DFT results

formula, symmetry, case, method, remark, result
LiPt7, Fm-3m, r²SCAN geometry, r2SCAN + spin-orbit coupling + Boltzmann transport with a constant mean free path, the same calculation in r2SCAN missed its lab check; the mean Hall coefficient's sign depends on the scattering that is assumed, ordinary weak-field Hall coefficient at 295 K (negative if electron-like) -0.027 ×10⁻¹⁰ m³/C
β-MoGe2, I4/mmm, -, RPBE + Boltzmann transport with electron-phonon scattering, the same calculation in r2SCAN missed its lab check on Hall coefficients for a constant mean free path, ordinary weak-field Hall coefficient at 295 K (negative if electron-like) (field along a) -6.98 ×10⁻¹⁰ m³/C; ordinary weak-field Hall coefficient at 295 K (negative if electron-like) (field along c) 31.6 ×10⁻¹⁰ m³/C; ordinary weak-field Hall coefficient at 295 K (negative if electron-like) (averaged over directions) 5.88 ×10⁻¹⁰ m³/C; phonon-limited Hall mobility at 295 K (from the means over directions) 15 cm²/(V s)
MgGa2, P63/mmc, r²SCAN geometry, r2SCAN + Boltzmann transport with a constant relaxation time, this method missed its lab check on Hall coefficients for a constant mean free path, ordinary weak-field Hall coefficient at 295 K (negative if electron-like) (field along a) -2.73 ×10⁻¹⁰ m³/C; ordinary weak-field Hall coefficient at 295 K (negative if electron-like) (field along c) -1.57 ×10⁻¹⁰ m³/C; ordinary weak-field Hall coefficient at 295 K (negative if electron-like) (averaged over directions) -2.35 ×10⁻¹⁰ m³/C
Y2MgGe2, P4/mbm, r²SCAN geometry, r2SCAN + spin-orbit coupling + Boltzmann transport with a constant relaxation time, the same calculation in r2SCAN missed its lab check on Hall coefficients for a constant mean free path, ordinary weak-field Hall coefficient at 295 K (negative if electron-like) (field along a) -1.79 ×10⁻¹⁰ m³/C; ordinary weak-field Hall coefficient at 295 K (negative if electron-like) (field along c) 20.4 ×10⁻¹⁰ m³/C; ordinary weak-field Hall coefficient at 295 K (negative if electron-like) (averaged over directions) 5.62 ×10⁻¹⁰ m³/C
Zr2Rh, I4/mcm, r2SCAN structure, r2SCAN + spin-orbit coupling + Boltzmann transport with a constant mean free path, the same calculation in r2SCAN missed its lab check; the lattice has imaginary phonons at 295 K in one or more functionals, ordinary weak-field Hall coefficient at 295 K (negative if electron-like) (field along a) 1.04 ×10⁻¹⁰ m³/C; ordinary weak-field Hall coefficient at 295 K (negative if electron-like) (field along c) -1.42 ×10⁻¹⁰ m³/C; ordinary weak-field Hall coefficient at 295 K (negative if electron-like) (averaged over directions) 0.221 ×10⁻¹⁰ m³/C
tetragonal SrSi2, -, r²SCAN geometry, r2SCAN + spin-orbit coupling + Boltzmann transport with a constant relaxation time, the same calculation in r2SCAN missed its lab check on Hall coefficients for a constant mean free path; a component's sign depends on the scattering that is assumed, ordinary weak-field Hall coefficient at 295 K (negative if electron-like) (field along a) 3.68 ×10⁻¹⁰ m³/C; ordinary weak-field Hall coefficient at 295 K (negative if electron-like) (field along c) 0.152 ×10⁻¹⁰ m³/C; ordinary weak-field Hall coefficient at 295 K (negative if electron-like) (averaged over directions) 2.50 ×10⁻¹⁰ m³/C
BaMg4Si3, P4/mmm, r²SCAN geometry, PBEsol + Boltzmann transport with a constant relaxation time, the same calculation in r2SCAN missed its lab check on Hall coefficients for a constant mean free path, ordinary weak-field Hall coefficient at 295 K (negative if electron-like) (field along a) 10.5 ×10⁻¹⁰ m³/C; ordinary weak-field Hall coefficient at 295 K (negative if electron-like) (field along c) -7.71 ×10⁻¹⁰ m³/C; ordinary weak-field Hall coefficient at 295 K (negative if electron-like) (averaged over directions) 4.43 ×10⁻¹⁰ m³/C
Zr2Ni2In, P4/mbm, r²SCAN geometry, LAK + Boltzmann transport with a constant mean free path, the same calculation in r2SCAN missed its lab check; so anisotropic that a polycrystal's value can lie far from the mean, ordinary weak-field Hall coefficient at 295 K (negative if electron-like) (field along a) 1.58 ×10⁻¹⁰ m³/C; ordinary weak-field Hall coefficient at 295 K (negative if electron-like) (field along c) 8.70 ×10⁻¹⁰ m³/C; ordinary weak-field Hall coefficient at 295 K (negative if electron-like) (averaged over directions) 3.96 ×10⁻¹⁰ m³/C
Fe3Al2Si4, Cmcm, "r2SCAN structure, axes a < c < b", PBEsol + Boltzmann transport with a constant mean free path, the same calculation in r2SCAN missed its lab check; so anisotropic that a polycrystal's value can lie far from the mean, ordinary weak-field Hall coefficient at 295 K (negative if electron-like) (field along a) 58.7 ×10⁻¹⁰ m³/C; ordinary weak-field Hall coefficient at 295 K (negative if electron-like) (field along b) 4.01 ×10⁻¹⁰ m³/C; ordinary weak-field Hall coefficient at 295 K (negative if electron-like) (field along c) 5.36 ×10⁻¹⁰ m³/C; ordinary weak-field Hall coefficient at 295 K (negative if electron-like) (averaged over directions) 22.7 ×10⁻¹⁰ m³/C
Hf3Sb, I-4, r²SCAN geometry, HSE06 + Boltzmann transport with a constant mean free path, the same calculation in r2SCAN missed its lab check; so anisotropic that a polycrystal's value can lie far from the mean, ordinary weak-field Hall coefficient at 295 K (negative if electron-like) (field along a) -11.0 ×10⁻¹⁰ m³/C; ordinary weak-field Hall coefficient at 295 K (negative if electron-like) (field along c) -13.9 ×10⁻¹⁰ m³/C; ordinary weak-field Hall coefficient at 295 K (negative if electron-like) (averaged over directions) -11.9 ×10⁻¹⁰ m³/C
B2 MgAu, Pm-3m, r²SCAN geometry, PBEsol + Boltzmann transport with a constant relaxation time, the same calculation in r2SCAN missed its lab check on Hall coefficients for a constant mean free path, ordinary weak-field Hall coefficient at 295 K (negative if electron-like) -0.595 ×10⁻¹⁰ m³/C
YRh3, P63/mmc, r²SCAN geometry, LAK + Boltzmann transport with a constant relaxation time, the same calculation in r2SCAN missed its lab check on Hall coefficients for a constant mean free path, ordinary weak-field Hall coefficient at 295 K (negative if electron-like) (field along a) -1.24 ×10⁻¹⁰ m³/C; ordinary weak-field Hall coefficient at 295 K (negative if electron-like) (field along c) 2.14 ×10⁻¹⁰ m³/C; ordinary weak-field Hall coefficient at 295 K (negative if electron-like) (averaged over directions) -0.117 ×10⁻¹⁰ m³/C
HfMo2, P63/mmc, r²SCAN geometry, HSE06 + Boltzmann transport with a constant relaxation time, the same calculation in r2SCAN missed its lab check on Hall coefficients for a constant mean free path, ordinary weak-field Hall coefficient at 295 K (negative if electron-like) (field along a) -0.765 ×10⁻¹⁰ m³/C; ordinary weak-field Hall coefficient at 295 K (negative if electron-like) (field along c) 5.44 ×10⁻¹⁰ m³/C; ordinary weak-field Hall coefficient at 295 K (negative if electron-like) (averaged over directions) 1.30 ×10⁻¹⁰ m³/C
MgNiGe, Pnma, "r²SCAN meta-GGA geometry, axes labelled c, a, b from longest to shortest", PBEsol + Boltzmann transport with a constant relaxation time, the same calculation in r2SCAN missed its lab check on Hall coefficients for a constant mean free path; the mean Hall coefficient's sign depends on the scattering that is assumed; so anisotropic that a polycrystal's value can lie far from the mean, ordinary weak-field Hall coefficient at 295 K (negative if electron-like) (field along a) 2.35 ×10⁻¹⁰ m³/C; ordinary weak-field Hall coefficient at 295 K (negative if electron-like) (field along b) 0.649 ×10⁻¹⁰ m³/C; ordinary weak-field Hall coefficient at 295 K (negative if electron-like) (field along c) 1.61 ×10⁻¹⁰ m³/C; ordinary weak-field Hall coefficient at 295 K (negative if electron-like) (averaged over directions) 1.54 ×10⁻¹⁰ m³/C
Li4Ba3Sb4, Immm, r2SCAN-optimized geometry with lattice parameters a < b < c, r2SCAN + spin-orbit coupling + Boltzmann transport with a constant mean free path, "the same calculation in r2SCAN missed its lab check; without dispersion, so weakly bound layers or chains may lie too far apart; its Fermi surface is small, so slight doping could change this greatly; it has a gap, or nearly one, in some functional, so may be no metal; a component's sign depends on the scattering that is assumed; so anisotropic that a polycrystal's value can lie far from the mean", ordinary weak-field Hall coefficient at 295 K (negative if electron-like) (field along a) 225 ×10⁻¹⁰ m³/C; ordinary weak-field Hall coefficient at 295 K (negative if electron-like) (field along b) 969 ×10⁻¹⁰ m³/C; ordinary weak-field Hall coefficient at 295 K (negative if electron-like) (field along c) 12.8 ×10⁻¹⁰ m³/C; ordinary weak-field Hall coefficient at 295 K (negative if electron-like) (averaged over directions) 402 ×10⁻¹⁰ m³/C
Pd3Bi2S2, C2/m, "r2SCAN-relaxed structure, c < b < a", r2SCAN + Boltzmann transport with a constant relaxation time, this method missed its lab check on Hall coefficients for a constant mean free path; so anisotropic that a polycrystal's value can lie far from the mean, ordinary weak-field Hall coefficient at 295 K (negative if electron-like) (averaged over directions) 4.23 ×10⁻¹⁰ m³/C